Formula, Space group, System, Functional, Remark, Result
CdNi2SiO6, P-3m1, -, DFT-PBE, -, electronic density of states near the Fermi level (within about 0.2 eV) 0.453 states/eV per atom
antiperovskite Co3GaN, -, on the lattice of Cr3GaN, LAK, "doubtful: the run may have ended in a false, metastable or unconverged electronic or spin state", electronic density of states near the Fermi level (within about 0.2 eV) 1.064 states/eV per atom; DOS spin polarization near EF -59.00 %; maximum site-projected spin moment 1.557 μ_B
LaYTi2O6, I-42m, -, DFT-PBEsol, -, electronic density of states near the Fermi level (within about 0.2 eV) 0.528 states/eV per atom
full-Heusler MnFe2Si, -, -, DFT-PBE, -, electronic density of states near the Fermi level (within about 0.2 eV) 0.996 states/eV per atom; ⟨vF⟩ 1.323 10⁵ m/s; DOS spin polarization near EF 98.39 %; maximum site-projected spin moment 2.396 μ_B